Calculated properties

HSE06 on r²SCAN+rVV10 geometries gives orthorhombic antipolar HfO2 (space group No. 61, Pbca) containing uncompensated oxygen vacancies on 3.12% of the O sublattice (constrained to polar-phase (111) (ε_biaxial = -2%), own most stable orientation, Hf32O62 per cell) (remark: not checked against measurements) an energy relative to the polar Pca21 film of -22.1 meV per formula unit.
PBEsol predicts that Al_2/4H-SiC(0001) with each topmost Si atom capped by one H (lowest-energy structure found, unreacted with the surface) (remark: the same calculation in r2SCAN+rVV10 missed its lab check) has a binding energy per atom against isolated adatoms (positive if bound) of 0.61 eV, an energy to detach one atom as an isolated adatom of 1.21 eV, an energy per atom relative to the bulk metal of 2.64 eV and a binding energy per atom against free atoms (positive if bound) of 1.17 eV.
r2SCAN gives an In atom (bonded to 6 O; 3.17 Å from the defect) at interstitial H (charge -1; as a hydroxyl; nearest metals Zn at 2.6 Å, In at 2.7 Å, In at 2.8 Å, Zn at 2.9 Å and In at 3.1 Å) in non-crystalline In-Zn oxide of metal composition In:Zn = 2:1 (remark: such values missed their lab check, which had only other elements; a learned potential made the glass; it may ionize in a larger cell; metals trap two of the electrons, and in HSE06 such forms are almost never as stable as charge +1) a quadrupole coupling C_Q of ¹¹⁵In of 201 MHz and a field-gradient asymmetry η of 0.70.
PBEsol ΔSCF on HSE06 geometries gives a Ge atom (bonded to 4 O at 1.72 to 1.75 Å; 5.0 Å into the amorphous GeO2 from the interface) in a stack of nitrided GeO2 on (001) germanium (remark: atoms' shifts narrowly missed their lab check; one small model of the interface; includes this model's interface dipole) a core-level Ge 2p binding-energy shift (relative to the mean line inside the Ge) of 1.92 eV, an initial-state part of the Ge 2p shift (relative to the mean line inside the Ge) of 0.03 eV and a final-state (screening) part of the Ge 2p shift (relative to the mean line inside the Ge) of 1.89 eV.
PBEsol gives aluminum-doped HfO2 in the polar Pca2_1 phase, Al on 12.5% of cation sites with compensating V_O on 3.12% of O sites ((001) thin film under -2% epitaxial strain, equal biaxial, one Hf28Al4O62 SQS supercell, single-domain, Cartesian 1 along the longest lattice vector of the polar cell, 3 along +P with fluorite as the zero of polarization) (remark: not checked against measurements; a more distorted form of the stress-free polar phase is lower) an elastic constant C11 of 318 GPa, an elastic constant C22 of 365 GPa, an elastic constant C33 of 366 GPa, an elastic constant C23 of 122 GPa, an elastic constant C13 of 78 GPa and an elastic constant C12 of 143 GPa.
r2SCAN predicts that a substitutional Mg atom in cubic diamond (C) (net charge -2 e) (remark: such values missed their lab check) has an initial-state C 1s binding-energy shift from the perfect crystal (mean over 4 atoms 1.8 Å from the defect's centre) of -4.82 eV and an initial-state C 1s binding-energy shift from the perfect crystal (mean over 11 atoms 2.6 Å from the defect's centre) of -1.68 eV.
ωB97M-V//ωB97X-D3(BJ) predicts that gaseous Mg(OMe) (name: methoxomagnesium) has a Mg 3s share of the extra electron's orbital in the relaxed anion of 82 %, a share of the extra electron's orbital in the relaxed anion that lies outside the free atoms' occupied shells of 13 % and a root-mean-square radius of the extra electron's orbital in the relaxed anion of 2.3 Å.
PBEsol gives the [1-10]-oriented step edge on the (110) face of Al1 Ni1 (Pm-3m) (unreconstructed, monatomic height) (remark: the same calculation in r2SCAN+rVV10 missed its lab check) a ratio of step energies (this one's per length to that of the step along [001]) of 1.14 and a step formation energy per length (extrapolated to an isolated step from terraces 5.7 to 14.3 Å wide) of 112.9 meV/Å.
r2SCAN gives an O atom (bonded to 1 In, 1 Ga and 1 Zn; to 1 In, 1 Ga and 2 Zn without the defect; 2.40 Å from the defect) at an O vacancy holding two H (charge 0; as two H on metals; the missing O was bonded to 1 In, 1 Ga and 1 Zn; nearest metals Ga at 1.9 Å, Zn at 2.3 Å, In at 2.5 Å, Ga at 2.8 Å and Ga at 3.1 Å) in InGaZnO4 (amorphous) (remark: not checked against measurements; a learned potential made the glass; includes a lasting rearrangement of the glass; with the core hole its sign may differ) an initial-state O 1s binding-energy shift (relative to its element's mean in the defect-free film) of 0.31 eV and an initial-state O 1s binding-energy shift (relative to the same atom without the defect) of -0.44 eV.
r²SCAN+rVV10 predicts that ZnO (wurtzite), Na content 4.17% and Y content 4.17% of cation sites (0 GPa, Zn44Na2Y2O48 quasirandom supercell, single configuration, one polar domain) (remark: not checked against measurements) has a piezoelectric constant e33 of 1.56 C/m², a piezoelectric constant e31 of -0.68 C/m², a piezoelectric constant e15 of -0.51 C/m² and a piezoelectric constant e31,f of a clamped film of -1.63 C/m².
transition-state theory with Eckart tunneling on ωB97M-V//ωB97X-D3(BJ) predicts that the gas-phase reaction SiCl3(CH2CH2CH3) + cyclo[OSiH2OSiH2OSiH2OSiH2] → SiCl2(CH2CH2CH3)(OSiH2OSiH2OSiH2OSiH2Cl) (second reactant: a molecular model of a siloxane ring of four Si; surface modeled: silica) (remark: not checked against measurements; part of the path wasn't followed, so the barrier may be higher) has a log10 of the reaction probability per collision (100 °C, high-pressure limit) of -22.2, a log10 of the reaction probability per collision (200 °C, high-pressure limit) of -19.0, a log10 of the reaction probability per collision (300 °C, high-pressure limit) of -17.0 and a log10 of the reaction probability per collision (400 °C, high-pressure limit) of -15.5.
PBEsol ΔSCF on r²SCAN+rVV10 geometries gives a Si atom (in C3H9Si; bonded to 3 C, and to O of the surface) of the adsorbed product of the step O-H* + SiMe3(NMe2) → O-SiMe3* + HNMe2 on β-Si3N4 (0001) facet functionalized with OH at 6.0/nm² and NH at 6.0/nm² (surface coverage 0.67 nm⁻²) (remark: not checked against measurements; the surface is metastable, as it has a lower form; the product may have lower forms) a core-level Si 2p3/2 binding-energy shift (relative to Si bonded to N and 3 C in gaseous SiMe3(NMe2)) of 0.58 eV.
optB88-vdW//r²SCAN+rVV10 predicts that the reaction Ru(tmm)(CO)3 → Ru(tmm)(CO)2* + CO* (Ru(tmm)(CO)3 = tricarbonyl(trimethylenemethane)ruthenium) at a full inhibitor layer of aniline (bound by aniline → C6H6N* + H*; 2.7 per nm²) on bare NiSi(010), in the setting Pnma, whose b is the shortest axis (1.13 nm² cell) (remark: not checked against measurements; from a constrained structure, not a true saddle; the slab has a lower form) has a transition-state energy (relative to the separated reactants) of 0.53 eV, an activation barrier (from the adsorbed state) of 1.50 eV and a shift of the transition-state energy by the inhibitor (inhibited less uninhibited surface, each at its best site) of 1.66 eV.
rev-vdW-DF2 on r²SCAN+rVV10 geometries predicts that one Ru atom on free-standing pristine monolayer h-BN, at 2% biaxial tension (remark: the same calculation in r2SCAN+rVV10 missed its lab check) has a binding energy (at its deepest site, against the free atom, positive if bound) of 1.33 eV and an energy relative to the free atom (at the transition state for passing through) of 3.70 eV.
DD-PBE0 on HSE06 geometries gives O-site C next to an interstitial H atom in beta-Ga2O3 (C2/m) (charge 0, spin 1/2, on the O site with 3 Ga at a mean 1.91 Å, about Cs symmetry, nucleus: H with 1 C at 1.08 Å, part of the defect, 1.08 Å from the atom with the most spin) (remark: this charge is never the stable one) an isotropic ¹H hyperfine coupling a of -41.9 MHz, an axial ¹H hyperfine coupling b (A∥ = a + 2b) of -15.5 MHz and a net spin on the atom (in its Voronoi cell) of 0.051 electrons.
r²SCAN on r²SCAN+rVV10 geometries gives a substrate-free film with 6 layers of cations cut parallel to (001) from a theta-phase Al2O3 crystal (C2/m) (11.8 × 2.9 × 5.6 Å cell setting, 2×1 lateral supercell, uptake of 1 H2O per 34 Å² of each surface) (remark: the same calculation in r2SCAN+rVV10 missed its lab check) a surface energy (mean of both faces, relative to the crystal and free H2O at 0 K) of 0.8 J/m² and an energy change from the bare film (per H2O taken up, negative if favorable) of -3.560 eV.